LAK on r2SCAN geometries gives a Zn atom (neighbours O at 1.93, 2.01, 2.14 and 2.18 Å; nearest metal Zn at 2.96 Å; 2.03 Å from the defect) at an O vacancy (charge +1; the missing O was bonded to 4 Zn; nearest metals Zn at 2.0 Å, Zn at 2.0 Å, Zn at 2.1 Å, Zn at 2.2 Å and Zn at 2.8 Å) in non-crystalline Ga-Zn oxide of metal composition Ga:Zn = 1:5 (remark: not checked against measurements; a learned potential made the glass; it may ionize in a larger cell; the isotropic part lacks core polarization; this form is never the stable one in HSE06) a zinc-67 isotropic hyperfine constant of 13.0 MHz, a smallest-magnitude principal value of the ⁶⁷Zn hyperfine tensor of 10.3 MHz, an intermediate-magnitude principal value of the ⁶⁷Zn hyperfine tensor of 12.2 MHz and a ⁶⁷Zn hyperfine tensor eigenvalue of greatest magnitude of 16.6 MHz.

LAK on r2SCAN geometries predicts that a Zn atom (neighbours O at 1.91, 1.94 and 1.95 Å; nearest metal Ga at 3.03 Å; 2.52 Å from the defect) at an O vacancy holding one H (charge 0; as H on metal; the missing O was bonded to 1 In and 2 Zn; nearest metals Zn at 1.8 Å, In at 2.2 Å, Zn at 2.5 Å, Zn at 2.8 Å and Zn at 3.0 Å) in a-InGaZnO (In:Ga:Zn = 1:3:6) (remark: not checked against measurements; a learned potential made the glass; it may ionize in a larger cell; the isotropic part lacks core polarization; this form is never the stable one in HSE06) has a zinc-67 isotropic hyperfine constant of 111 MHz, a smallest-magnitude principal value of the ⁶⁷Zn hyperfine tensor of 103 MHz, an intermediate-magnitude principal value of the ⁶⁷Zn hyperfine tensor of 105 MHz and a ⁶⁷Zn hyperfine tensor eigenvalue of greatest magnitude of 124 MHz.

LAK on r2SCAN geometries gives a Zn atom (neighbours O at 1.88, 1.88 and 2.07 Å; H at 1.64 Å; nearest metal Zn at 2.78 Å; 1.64 Å from the defect) at an O vacancy holding two H (charge +1; as two H on metals; the missing O was bonded to 2 Ga and 2 Zn; nearest metals Ga at 1.8 Å, Zn at 2.1 Å, Ga at 2.7 Å, Zn at 3.0 Å and Zn at 3.6 Å) in reduced-density amorphous InGaZnO₄ (ρ = 5.24 g cm⁻³) (remark: a learned potential made the glass; the structure isn't a minimum in HSE06; the isotropic part lacks core polarization; this form is never the stable one in HSE06) a zinc-67 isotropic hyperfine constant of -54.7 MHz, a smallest-magnitude principal value of the ⁶⁷Zn hyperfine tensor of -25.3 MHz, an intermediate-magnitude principal value of the ⁶⁷Zn hyperfine tensor of -58.8 MHz and a ⁶⁷Zn hyperfine tensor eigenvalue of greatest magnitude of -79.9 MHz.

r2SCAN gives a Zn atom (neighbours O at 1.91, 1.94, 1.96 and 2.00 Å; H at 1.98 Å; nearest metal Zn at 2.91 Å; 1.98 Å from the defect) at interstitial H (charge 0; as H on metal; nearest metals Zn at 1.8 Å, Zn at 1.8 Å, Zn at 2.0 Å, Zn at 2.6 Å and Ga at 2.8 Å) in non-crystalline Ga-Zn oxide of metal composition Ga:Zn = 1:2 (remark: a learned potential made the glass; the structure isn't a minimum in HSE06; the isotropic part lacks core polarization; this form is never the stable one in HSE06) a zinc-67 isotropic hyperfine constant of -28.9 MHz, a smallest-magnitude principal value of the ⁶⁷Zn hyperfine tensor of -17.1 MHz, an intermediate-magnitude principal value of the ⁶⁷Zn hyperfine tensor of -33.5 MHz and a ⁶⁷Zn hyperfine tensor eigenvalue of greatest magnitude of -35.9 MHz.

r2SCAN gives a Zn atom (neighbours O at 1.91, 1.94, 1.97 and 2.08 Å; nearest metal Zn at 2.92 Å; 3.63 Å from the defect) at interstitial H (charge 0; as H on metal; nearest metals Zn at 1.8 Å, Zn at 1.9 Å, Zn at 2.9 Å, Zn at 2.9 Å and Ga at 3.2 Å) in a-InGaZnO (In:Ga:Zn = 1:1:4) (remark: a learned potential made the glass; the isotropic part lacks core polarization; this form is never the stable one in HSE06) a zinc-67 isotropic hyperfine constant of -3.0 MHz, a smallest-magnitude principal value of the ⁶⁷Zn hyperfine tensor of -0.3 MHz, an intermediate-magnitude principal value of the ⁶⁷Zn hyperfine tensor of -3.6 MHz and a ⁶⁷Zn hyperfine tensor eigenvalue of greatest magnitude of -5.0 MHz.

HSE06 on r2SCAN geometries gives a Zn atom (neighbours O at 1.86, 1.88 and 2.00 Å; nearest metal Zn at 3.00 Å; 1.99 Å from the defect) at an O vacancy (charge +1; the missing O was bonded to 2 In and 2 Zn; nearest metals Zn at 2.0 Å, In at 2.1 Å, In at 2.3 Å, Zn at 2.5 Å and In at 3.2 Å) in a-InGaZnO (In:Ga:Zn = 1:1:2) (remark: not checked against measurements; a learned potential made the glass; the isotropic part lacks core polarization; this form is never the stable one in HSE06) a zinc-67 isotropic hyperfine constant of 41.4 MHz, a smallest-magnitude principal value of the ⁶⁷Zn hyperfine tensor of 35.6 MHz, an intermediate-magnitude principal value of the ⁶⁷Zn hyperfine tensor of 38.2 MHz and a ⁶⁷Zn hyperfine tensor eigenvalue of greatest magnitude of 50.3 MHz.

HSE06 on r2SCAN geometries gives a Zn atom (neighbours O at 1.94, 2.01 and 2.35 Å; nearest metal Zn at 2.74 Å; 2.86 Å from the defect) with the most spin in its sphere at an O vacancy holding one H (charge 0; as H on metal; the missing O was bonded to 1 Ga and 3 Zn; nearest metals Ga at 1.9 Å, Zn at 2.4 Å, Zn at 2.6 Å, Ga at 2.8 Å and Zn at 2.9 Å) in non-crystalline Ga-Zn oxide of metal composition Ga:Zn = 1:1 (remark: not checked against measurements; a learned potential made the glass; the isotropic part lacks core polarization; this form is never the stable one in HSE06) a zinc-67 isotropic hyperfine constant of 347 MHz, a smallest-magnitude principal value of the ⁶⁷Zn hyperfine tensor of 336 MHz, an intermediate-magnitude principal value of the ⁶⁷Zn hyperfine tensor of 339 MHz and a ⁶⁷Zn hyperfine tensor eigenvalue of greatest magnitude of 365 MHz.

LAK on r2SCAN geometries gives a Zn atom (neighbours O at 1.97, 2.00 and 2.11 Å; nearest metal Zn at 2.48 Å; 1.69 Å from the defect) at an O vacancy (charge +1; the missing O was bonded to 1 In and 3 Zn; nearest metals Zn at 1.7 Å, Zn at 2.3 Å, Zn at 2.4 Å, In at 2.6 Å and Zn at 3.3 Å) in non-crystalline In-Zn oxide of metal composition In:Zn = 1:5 (remark: not checked against measurements; a learned potential made the glass; the isotropic part lacks core polarization; this form is never the stable one in HSE06) a zinc-67 isotropic hyperfine constant of 259 MHz, a smallest-magnitude principal value of the ⁶⁷Zn hyperfine tensor of 248 MHz, an intermediate-magnitude principal value of the ⁶⁷Zn hyperfine tensor of 255 MHz and a ⁶⁷Zn hyperfine tensor eigenvalue of greatest magnitude of 274 MHz.